Calculated properties

- Ca$_2$RuBiO$_6$ [Fm$\bar{3}$m]: r²SCAN magnetic moment 0.30 μB/atom
- Ba$_4$CrCuF$_{12}$ [C2/m]: PBEsol magnetic moment 0.17 μB/atom